HSE06 predicts that Ra2BaTeO6 (space group Fm-3m, No. 225) has a magnetization M of 0.0 μB/atom. r2SCAN gives KAl2PS6 (space group I4cm, No. 108) a magnetization M of 0.0 μB/atom. r2SCAN+rVV10 predicts that CsKTa2Se6 (space group Cm) has a magnetization M of 0.0 μB/atom. r2SCAN predicts that NaNbO3 (phase Q) has a magnetization M of 0.0 μB/atom. r2SCAN+U gives InVO4-III a magnetization M of 0.0 μB/atom. r2SCAN gives KLi3Eu2P3 (space group P-6m2, No. 187) a magnetization M of 0.0 μB/atom. r2SCAN predicts that Ti2VB4C (space group P6_3/mmc, No. 194) has a magnetization M of 0.0 μB/atom. r2SCAN predicts that Ca2TiF6 (space group P-3m1, No. 164) has a magnetization M of 0.0 μB/atom. r2SCAN gives NiMnS2 (space group R-3m, No. 166) a magnetization M of 0.8 μB/atom. r2SCAN gives LaIrBH (space group P4/nmm, No. 129) a magnetization M of 0.0 μB/atom. PBE gives Re2B2P (space group P6_3/mmc, No. 194) a magnetization M of 0.0 μB/atom. PBE gives Rb2CdO2 (space group Pbcn, No. 60) a magnetization M of 0.0 μB/atom. r2SCAN gives V6PdHg (space group Pm-3, No. 200) a magnetization M of 0.0 μB/atom. PBE gives SrMgSn (space group Pnma, No. 62) a magnetization M of 0.0 μB/atom. r2SCAN gives BaCu3P3 (space group Pm-3n, No. 223) a magnetization M of 0.0 μB/atom. r2SCAN predicts that NaIrGe (space group I-42m, No. 121) has a magnetization M of 0.0 μB/atom. r2SCAN+rVV10 gives BaFe(CN)3 (space group P6_3/m, No. 176) (remark: the magnetic order is undecided) a magnetization M of 0.0 μB/atom. r2SCAN predicts that PbMnTeO6 (space group P312, No. 149) has a magnetization M of 0.0 μB/atom. r2SCAN gives SiO2 (space group R32, No. 155) a magnetization M of 0.0 μB/atom. r2SCAN gives Cs2TlLuF6 (space group P2_1/c, No. 14) a magnetization M of 0.0 μB/atom. r2SCAN+U predicts that ScUF8 (space group P-4, No. 81) (remark: the magnetic order is undecided) has a magnetization M of 0.1 μB/atom. PBE+U predicts that MnCrO2(OH)2 (space group Cc, No. 9) has a magnetization M of 0.1 μB/atom. r2SCAN gives NiTeI (space group P4_2/mmc, No. 131) (remark: the magnetic order is undecided) a magnetization M of 0.0 μB/atom. r2SCAN gives MgNiRuGe (space group F-43m, No. 216) a magnetization M of 0.0 μB/atom.